TiSi (Pnma, orthorhombic), vacancy-O pair (v$_{Ti}$–O$_{i}$) by r²SCAN + defect scattering theory (remark: not checked against measurements; only the initial slope, as a whole at.% may add far less) → average residual resistivity per at.% over crystal directions, dilute limit 117 μΩ cm per at.%, dρ_0,a/dc (c → 0) 121 μΩ cm per at.%, b-axis residual resistivity per atomic percent in the dilute limit 112 μΩ cm per at.%, Δρ$_0$,c per at.% in the dilute limit 117 μΩ cm per at.%
tetragonal HfO$_2$:La,V (P42/nmc, 9.38% La and 9.38% V relative to all cations), fully relaxed Hf$_{26}$La$_3$V$_3$O$_{64}$ supercell, one special quasi-random structure by HSE06 (remark: not checked against measurements; the tetragonal cell is distorted, and is tetragonal only on average) → calculated band gap E$_g$ (counting any defect levels) 3.9 eV
otherwise clean InP(111)A-2×2, reaction AsH2C(CH3)3(g) + Cl* → AsHC(CH3)3* + HCl(g) (exchange with a surface group; the molecule's H atom bonds to the surface group's Cl atom, and the rest of the molecule stays on the surface) at a surface In atom, a neighbouring P bears H, 1.80 nm² cell by r²SCAN+rVV10 (remark: not checked against measurements) → activation energy with respect to the adsorbed reactant 1.35 eV, apparent activation energy (TS relative to the separated reactants) 0.42 eV, reverse activation energy from the adsorbed products 0.01 eV, overall energy barrier including desorption (largest rise from any state to a later one) 1.62 eV
one palladium atom incorporated on the silicon sublattice in the outermost plane of the silicon-terminated (10$\bar{1}$2) face of TaSi$_2$ by rev-vdW-DF2 → signed vertical distance of Pd above the clean slab's top atoms 0.25 Å, off-center displacement of Pd 0.27 Å, shortest Pd–Si distance 2.68 Å, shortest Pd–Ta distance 2.71 Å, Bader effective charge of Pd -0.58 e, largest atomic displacement in the host lattice 0.08 Å
(001) SnF$_4$ surface, ligand transfer F* + TiCl4 → Cl* + TiFCl3, which hands Cl to a top Sn atom (originally bonded to 6 F; already with 2 Cl in place of as many F), lateral cell area of 1.65 nm² by transition-state theory on rev-vdW-DF2//r²SCAN+rVV10 (remark: r2SCAN+rVV10 missed its lab check on barriers; a higher saddle may lie on the way; a lower path may exist) → log10 of the pseudo-first-order rate constant in s⁻¹ per free site, from the gas at 1 Torr and 150 °C -4.5, log10 of the pseudo-first-order rate constant in s⁻¹ per free site, from the gas at 1 Torr and 250 °C -3.7, log10 of the pseudo-first-order rate constant in s⁻¹ per free site, from the gas at 1 Torr and 350 °C -3.2, log10 k$_{ads}$→TS (s⁻¹) at 150 °C, adsorbed state as reactant 3.9, log10 k$_{ads}$→TS (s⁻¹) at 250 °C, adsorbed state as reactant 5.3, log10 k$_{ads}$→TS (s⁻¹) at 350 °C, adsorbed state as reactant 6.2
surface reaction SiCl$_3$I_ads → SiCl$_3$_ads + I_ads on CoSi$_2$(110), Co/Si termination by harmonic transition-state theory on optB88-vdW//rev-vdW-DF2 (remark: the same calculation in rev-vdW-DF2 missed its lab check on barriers) → decadic logarithm of the forward rate coefficient in s⁻¹ at 200 °C 8.9, decadic logarithm of the forward rate coefficient in s⁻¹ at 300 °C 9.5, decadic logarithm of the forward rate coefficient in s⁻¹ at 400 °C 10.0, log10 of the reverse rate constant in s⁻¹ at 300 °C, per site at unit coverages -1.0, log10 of the reaction probability per gas-surface collision at 300 °C -0.8
β-Si$_3$N$_4$ (P6$_3$/m, hexagonal), Ti-P pair (Ti$_{Si}$–P$_{Si}$), minimum-energy configuration at every charge state by DD-r²SCAN (remark: not checked against measurements) → relaxation volume (charge state +1, electron reservoir at the VBM) 3.6 Å³, relaxation volume for q = +1, E$_F$ at the CBM 5.9 Å³, sensitivity of the defect formation energy to biaxial tensile strain in the (001) plane, charge state +1, electron chemical potential at the VBM -38 meV/%, lowest slope of formation energy vs. tensile strain among defect orientations, uniaxial stress along [100], charge +1, Fermi level at the valence band maximum -32 meV/%, maximum strain derivative of the defect formation energy over orientations, uniaxial tension along [100], charge state +1, Fermi level at the VBM 4 meV/%
the gas-phase protolysis InH2Cl + H2 → InH3 + HCl by transition-state theory with Eckart tunneling on PBE0-D3(BJ)//ωB97X-D3(BJ) (remark: the same calculation in ωB97M-V missed its lab check on rates) → log10 of the high-pressure-limit rate constant (cm³ molecule⁻¹ s⁻¹) at 100 °C -27.3, log10 of the high-pressure-limit rate constant (cm³ molecule⁻¹ s⁻¹) at 200 °C -23.9, log10 of the high-pressure-limit rate constant (cm³ molecule⁻¹ s⁻¹) at 300 °C -21.8, log10 of the high-pressure-limit rate constant (cm³ molecule⁻¹ s⁻¹) at 400 °C -20.2
diffusion of the pair of substitutional W and a vacancy on Al sites along the coincidence interface of Al3Sc(111) with O-terminated α-quartz SiO2(0001), 3:4 supercell match, relative rotation 30°, with the strain (1.7% and 1.7%) applied to SiO$_2$ by RPBE (remark: the same calculation in r2SCAN missed its lab check; an idealized interface; the defect's lowest form includes an antisite, and might come apart; a lower structure may exist) → activation energy for migration along [10$\bar{1}$] 3.77 eV, activation energy for migration along [$\bar{1}$2$\bar{1}$] 3.77 eV, excess migration barrier over bulk for the easiest direction 1.59 eV, migration barrier in the easiest direction minus the bulk's, plus the segregation energy -0.80 eV
O-doped 3C-SiC (F-43m) with 3.12% of the C sites substituted (1.5×10²¹ cm⁻³), neutral impurities periodically arranged on sites of 3m symmetry, undoped crystal's r2SCAN cell dimensions, no spin-orbit interaction by LAK on r²SCAN geometries (remark: the same calculation in HSE06 missed its lab check; another form is close in energy, and other methods may prefer it) → m*$_e$,opt of the undoped host in the RBA at matched carrier density 0.419 m₀, rigid-band unscreened plasma energy of the pristine host at equal electron density 3.15 eV
a C vacancy near the interface of SiO2 on 4H-SiC(1-100), 3.8 Å into the 4H-SiC from interface 2, at a site bonded to 4 Si, Fermi level at the VBM of 4H-SiC, against graphite by HISS (remark: one site in one model; not checked against measurements) → ΔH$_f$ (q = +2) 1.47 eV, ΔH$_f$ (q = +1) 3.22 eV, ΔH$_f$ (q = 0) 5.14 eV, ΔH$_f$ (q = -1) 8.21 eV, ΔH$_f$ (q = -2) 11.34 eV
a free-standing (111) film of 6 cation layers cut from polar orthorhombic (Pca21) HfO2, polar axis c, with 1 × (OH⁻ added on the positive face and H⁺ added on the negative face), doped with 2 Gd for Hf and 1 O vacancy per 45 Å² cell, dopants in the outermost cation layer at the polarization's positive face by PBEsol on r²SCAN+rVV10 geometries (remark: not checked against measurements; includes a lasting rearrangement of the host; sensitive to the arrangement of H) → ΔE$_{vac}$(doped) − ΔE$_{vac}$(undoped) with ΔE$_{vac}$ taken as positive minus negative polar face -0.90 eV
SiO$_2$(101) (α-cristobalite, 4.9 single silanols/nm²), reaction O-SiH2(NEt2)* + N2H4 → O-SiH2(NHNH2)* + HNEt2 (co-reactant's ligand exchange; following O-H* + SiH2(NEt2)2 → O-SiH2(NEt2)* + HNEt2; the grafted Si is bonded to one O of the surface), periodic cell with a 1.63 nm² cross section by transition-state theory on HSE06-D3(BJ)//r²SCAN+rVV10 with a CCSD(T) cluster correction (remark: r2SCAN+rVV10 missed its lab check on barriers; a higher saddle may lie on the way; the products lie above the transition state) → log_10 r for barrier crossing from the gas phase (r in s⁻¹ per unoccupied site, p = 1 Torr, T = 100 °C) -1.4, log_10 r for barrier crossing from the gas phase (r in s⁻¹ per unoccupied site, p = 1 Torr, T = 200 °C) -1.2, log_10 r for barrier crossing from the gas phase (r in s⁻¹ per unoccupied site, p = 1 Torr, T = 300 °C) -1.0, log_10 r for barrier crossing from the gas phase (r in s⁻¹ per unoccupied site, p = 1 Torr, T = 400 °C) -0.9, log10 surface reaction rate constant (s⁻¹, from the adsorbed state, 100 °C) -0.3, log10 surface reaction rate constant (s⁻¹, from the adsorbed state, 200 °C) 2.1
Pca2₁ Hf$_{0.5}$Zr$_{0.5}$O$_2$, ε = +1% (biaxial), (011) film, Hf$_{16}$Zr$_{16}$O$_{64}$ SQS supercell, uniform P reversal, spacer and polar layers trading places by r²SCAN (remark: not checked against measurements) → ferroelectric switching barrier 63.0 meV per formula unit, c-axis spontaneous polarization, half the polarization change on switching 49.1 μC/cm²
P42/nmc tetragonal Hf$_{0.5}$Zr$_{0.5}$O$_2$:N (3.12% of anion sites) with charge-compensating V_O (1.56% of O sites), epitaxial constraint: polar phase (111), biaxial strain -2%, orientation of lowest energy for this phase, 1 SQS, Hf$_{16}$Zr$_{16}$O$_{61}$N$_2$ by HSE06 on r²SCAN+rVV10 geometries (remark: not checked against measurements) → E$_{HOMO}$ − E$_{HOMO}$(polar Pca2_1 film), anion-aligned 0.13 eV, CBO with respect to the polar Pca21 film, aligned at the anions 0.66 eV
GaAs, Ti interstitial, charge +1, spin 3/2, about Td symmetry, nucleus: Ti with 4 Ga at 2.63 Å and 6 As at 2.85 Å, part of the defect and with the most spin by DD-PBE0 on HSE06 geometries (remark: transition-metal guests' couplings missed their lab check; much of the isotropic part may be the PAW potential's error; the orbital term is left out, and may be large) → isotropic HFCC of titanium-47 17.0 MHz